formula, symmetry, case, method, remark, result
"Cl-covered Si₀.₅Ge₀.₅(100)(2×1) (two Cl per dimer, one on each atom)", -, "one impact of a neutral 25 eV Ar atom, normal incidence, aim point 0.1 Å from the highest-lying Si, line–atom distances 0.64 Å (Cl, 1.9 Å above top) and 0.10 Å (Si, at top), 0 K slab, depth = distance below the highest host atom, negative when above", r²SCAN molecular dynamics, "one trajectory, not a mean", shortest projectile–atom distance in the 43.1 fs snapshot 2.66 Å; shortest projectile–atom distance in the 60.6 fs snapshot 2.28 Å; shortest projectile–atom distance in the 129.9 fs snapshot 3.05 Å; shortest projectile–atom distance in the 255.3 fs snapshot 3.63 Å; shortest projectile–atom distance in the 381.3 fs snapshot 3.34 Å; shortest projectile–atom distance in the 465.3 fs snapshot 3.46 Å
the gas-phase protolysis TaI5 + HN(CH3)2 → Ta(N(CH3)2)I4 + HI, -, -, PW6B95-D3(BJ)//ωB97X-D3(BJ), the same calculation in ωB97M-V missed its lab check on transition metals' reaction enthalpies, ΔH_rxn at 298 K -3.6 kJ mol⁻¹
gaseous AsH2(SiH3), -, name: (silyl)arsine, binary-encounter-Bethe (BEB) theory on G0W0 levels//ωB97X-D3(BJ), not checked against measurements, total electron impact ionisation cross-section at 70 eV 9.71 Å²; total electron impact ionisation cross-section at 100 eV 8.90 Å²; total electron impact ionisation cross-section at 200 eV 6.45 Å²; total electron impact ionisation cross-section at 500 eV 3.53 Å²; total electron impact ionisation cross-section at 1000 eV 2.08 Å²
a-GaZnO (Ga:Zn = 1:2), -, "O atom (bonded to 3 Zn; to 4 Zn without the defect; 2.43 Å from the defect) at interstitial H (charge -1; as H on metal; nearest metals Zn at 1.6 Å, Zn at 1.7 Å, Ga at 2.5 Å, Zn at 2.9 Å and Zn at 2.9 Å)", LAK on r²SCAN geometries, "such values missed their lab check; a learned potential made the glass; usually not the lowest form at this charge; includes a lasting rearrangement of the glass; the sign means little, as η is near 1", C_Q(¹⁷O) -2.88 MHz
"Si(100)-(2×1), with one OH and one H on each dimer, and every OH on the same side of the row", -, "Cl atom (in Cl4Si2; bonded to Si; one of 4 alike) of the adsorbed product of the step O-H* + O-Si(SiCl3)Cl2* → (O)2Si(SiCl3)Cl* + HCl (earlier: Si2Cl6 binds at O-H and loses Cl as HCl; SiCl3 = trichlorosilyl), coverage 0.85 per nm²", HSE06 ΔSCF on r²SCAN+rVV10 geometries, "its lab check passed, but had no case like this; the surface is metastable, as it has a lower form; the product may have lower forms", "Cl 2p3/2 binding energy (referenced to the vacuum level of the adsorbate-free surface, calibrated to one measured line) 204.84 eV"
polar orthorhombic (Pca21) Hf₀.₅Zr₀.₅O₂ with Sc on 12.5% of the cation sites and compensating vacancies on 3.12% of the O sites, -, "in-plane lattice fixed to the polar phase's (001) plane at 0% biaxial strain, most stable orientation of this phase, one Hf₁₄Zr₁₄Sc₄O₆₂ special quasirandom structure", r²SCAN+rVV10, -, mean q_B(Sc) 2.12 e; mean q_B(Hf) 2.73 e; mean q_B(Zr) 2.68 e; mean q_B(O) -1.36 e
Hf atom dissolved interstitially in amorphous Ta₄₀W₃₅Si₂₅, -, "initially placed in the largest voids and relaxed, averaged over sites", RPBE on r²SCAN geometries, the same calculation in r2SCAN missed its lab check; a learned potential made the glass; some hops don't start from their lowest state; single hops understate the barrier to diffusion, smallest single-jump activation barrier 1.57 eV; E_sol at the TS of the minimum-barrier hop (vs. bulk Hf) 3.15 eV
polar o-HfO₂ co-doped on the cation sublattice with Ca (6.25%) and Ta (12.5%), -, "no applied stress, random alloy modelled by one Hf₂₆Ta₄Ca₂O₆₄ SQS, single-domain, axis convention: 1 the longest axis, 3 parallel to P on the fluorite-referenced branch", r²SCAN+rVV10, "not checked against measurements; the atoms moved further after the cell was relaxed, which leaves some stress", stiffness tensor element c11 378 GPa; stiffness tensor element c22 395 GPa; stiffness tensor element c33 377 GPa; stiffness tensor element c23 129 GPa; stiffness tensor element c13 110 GPa; stiffness tensor element c12 147 GPa
"one Ta atom on free-standing monolayer 1H-MoS₂ with one S vacancy in the top face, under 6% biaxial tensile strain", -, at the site where it settles coming from above, r²SCAN+rVV10, -, QTAIM charge of Ta 1.15 e; Hirshfeld-partitioned spin magnetization on Ta 0.01 μB; total spin magnetic moment 1 μB; nearest-neighbour Ta–S distance 2.45 Å; nearest-neighbour Ta–Mo distance 2.55 Å
one H2 molecule on free-standing monolayer h-BN with a 13-atom hole (the three rings about one B) whose 9 rim atoms each carry one H, -, in its physisorption well, r²SCAN+rVV10, -, perpendicular distance d of the centre of mass from the sheet's central plane 0.01 Å; centre-of-mass distance from the centre of the defect measured parallel to the sheet 0.02 Å; acute angle between the molecular axis and the sheet normal 14 deg; Bader net charge Q_mol on the molecule 0.00 e; closest approach of the molecule's H atoms to the sheet's H atoms 2.92 Å; d(H–H) in the molecule 0.745 Å
"Ge_2O≡Ge• dangling bond with added OH, near the Al₂O₃/Ge(001) interface", -, "0.2 Å inside the Ge from interface 2, where its bottom (001) surface meets Al₂O₃", HSE06, "one site in one model; the site was built around H, so may be tight; a lower structure may be missing; the passivant also bonds to other atoms; not checked against measurements", "binding energy of OH at the defect relative to a free OH radical (positive if bound), same charge 0 before and after 3.33 eV; binding energy of OH (positive for bound) referenced to the free OH radical, E_F at the valence-band maximum of Ge 2.98 eV; binding energy (positive if bound) relative to a free OH radical, Fermi level at mid-gap of Ge 3.15 eV; binding energy relative to an isolated OH radical (positive if bound), E_F at the Ge conduction-band minimum 2.82 eV"
near-interfacial H_i defect in an a-ZrO₂/a-Al₂O₃ stack, -, "host a-ZrO₂, depth from interface 2: 1.9 Å, bonded neighbors: 1 O at q = +1, 2 Zr at q = -1, Fermi level: VBM of a-ZrO₂, reservoir: H₂ molecules", r²SCAN, "one site in one model; the H stays a proton, with its electrons on the stack's own atoms; not checked against measurements", E_form(q = 0) 0.70 eV
γ-InSe (R3m) with Sn on 2% of the In sites (3.4×10²⁰ cm⁻³), -, "bulk layered crystal, periodic array of neutral dopants, site beside 3 Se and 1 In (in its layer's upper half, along z), at the undoped r2SCAN+rVV10 lattice, site symmetry m, no spin-orbit coupling", TASK on r²SCAN+rVV10 geometries, "not checked against measurements; another form is close in energy, and other methods may prefer it", supercell magnetic moment per dopant atom 1 μB; local magnetization on Sn 0.12 μB; magnetic moment on the ligands of Sn 0.31 μB
amorphous InGaZnO_x (In/Ga/Zn molar ratio 2/1/2), -, "Ga atom (bonded to 5 O; 3.65 Å from the defect) at an O vacancy holding two H (charge 0; as two H on metals; the missing O was bonded to 2 In and 1 Zn; nearest metals Zn at 2.0 Å, In at 2.1 Å, Zn at 2.9 Å, In at 3.1 Å and Zn at 3.4 Å)", r²SCAN, such values missed their lab check; a learned potential made the glass; includes a lasting rearrangement of the glass, ⁷¹Ga quadrupolar coupling constant C_Q -13.9 MHz; quadrupole asymmetry parameter η 0.30
WC, P-6m2, "free-standing 1.28 nm thick (0001) film, 9 atomic layers, both faces W-terminated, with 6.8 O atoms/nm² adsorbed in an ordered layer on the top face, 300 K, current along [11-20]", r²SCAN, not checked against measurements, width-normalised ballistic conductance for a chemical potential shift of -0.2 eV 5.87 G₀/nm; width-normalised ballistic conductance for a chemical potential shift of -0.1 eV 5.89 G₀/nm; width-normalised ballistic conductance for a chemical potential shift of +0.1 eV 5.33 G₀/nm; width-normalised ballistic conductance for a chemical potential shift of +0.2 eV 4.81 G₀/nm
Pt on Si's site near the interface of HfO2/SiO2 on Si0.75Ge0.25(001) strained to Si, -, "3.1 Å into the Si0.75Ge0.25 from interface 1, the upper (001) face of Si0.75Ge0.25 against SiO2", HISS, one site in one model, 0/-1 trap level above the Si₀.₇₅Ge₀.₂₅ valence band edge 0.69 eV
the gas-phase abstraction SiH3N(CH3)2 + F → SiH2N(CH3)2 + HF, -, -, ωB97M-V//ωB97X-D3(BJ), -, ΔH_rxn at 298 K -185.8 kJ mol⁻¹; Gibbs free energy of reaction at 100 °C and 1 bar -191.6 kJ mol⁻¹; Gibbs free energy of reaction at 200 °C and 1 bar -193.4 kJ mol⁻¹; Gibbs free energy of reaction at 300 °C and 1 bar -195.2 kJ mol⁻¹; Gibbs free energy of reaction at 400 °C and 1 bar -196.9 kJ mol⁻¹
"clean diamond C(100)(2×1), symmetric-dimer reconstruction", -, "surface C atom (bonded to 3 C, and to C of the adsorbate; 0.2 Å above the adsorbate-free surface's top heavy atom; one of 2 alike) beside reacted AlMe2Cl (split into CH2AlCl (on C), CH3 (on C) and H (on C)), coverage 0.99 × 10¹⁴ cm⁻²", r²SCAN+rVV10, other products may be lower, C-C bond length (min) 1.54 Å; longest C–C bond 1.63 Å; C–C_ads bond length 1.54 Å
dissociation of adsorbed CH₃CH₂I into adsorbed CH₂CH₂I and H on PF₃-precovered Ru(0001) (2.9 PF₃ per nm²), -, surface cell area 1.02 nm², optB88-vdW//rev-vdW-DF2, the same calculation in rev-vdW-DF2 missed its lab check on clean surfaces' barriers; the clean surface's value is doubtful, difference in gas-referenced transition-state energy between the covered and clean surfaces (covered − clean) 0.73 eV
(0001)-oriented β-Si₃N₄ capped with Cl and NH at respective areal densities of 6.0 and 6.0 per nm², -, "etch step (*N)2(*NH)SiCl + HF(g) + H2O(g) → (*N)2SiClF + *NH2 + H2O(g) (HF breaking the Si-N back bond (to *NH), with H2O as the proton's relay), 1.50 nm² surface cell", r²SCAN+rVV10, the path runs on past a lower adduct, "outward dipole difference per cell, μ_final − μ_initial, between the surfaces after and before the step, with any gaseous product desorbed -0.11 e Å"
WSe₂, -, "recoiling Se atom, 2H phase, CN = 3 (W), 150-atom supercell, T = 0 K, r2SCAN+rVV10 lattice parameters, v₀ ∥ [0.7 0.3 -1 0.48], 31° from a bond axis, miss distance 0.9 Å to the Se atom 4.6 Å ahead, single MD trajectory, 67.5 eV PKA", RPBE on r²SCAN geometries, not checked against measurements, stored defect energy after relaxation 6.66 eV
InP, -, "indium antisite on the phosphorus site, total spin moment of 0 μB in the +4 charge state and 1 μB in the +3 charge state", DD-r²SCAN, "one charge is never the lowest (negative U); the carrier changes its orbital on the way; one vibration describes it poorly; from an extrapolated curve; such barriers missed their lab check, and real ones can be far lower", "classical thermal barrier for electron capture from the 1D configuration-coordinate model, starting charge state +4 0.25 eV"
Nb substituting for Ni in amorphous Ni₅₀Ta₅₀, -, site average, r²SCAN, this method missed its lab check; a learned potential made the glass; some hops end in hardly any well; only 1 site gave a value; sites were chosen for an easy hop of the host's atom, "E_a(vacancy hop) − E_a(Ni self-hop), from barrier difference minus vacancy binding 0.50 eV"
"a 6-atom Zn cluster on bare cubic TaN(100), distorted", -, "lowest form found, unreacted with the surface", r²SCAN+rVV10, "this method missed its lab check; a larger cell may hold a lower, longer shape; the slab's magnetism may be an artefact; a soft, vacancy-free slab, unlike the real crystal", "energy gain per atom on clustering of isolated adatoms (positive if clustering is favorable) 0.46 eV; single-atom removal energy, referenced to an isolated adatom on the surface 0.65 eV; E_form per atom (vs. bulk metal) 0.42 eV; binding energy per atom relative to free atoms (positive = bound) 1.27 eV; energy to split into supported clusters of 4 and 2 atoms 1.24 eV; energy to split into supported clusters of 3 and 3 atoms 1.02 eV"